First-principles data

Sn8S2Se5Te (space group Pm), on the lattice of Ge8S2Se5Te
functional: rev-vdW-DF2
density of states within about 0.4 eV of the Fermi level: 0.094 states/eV per atom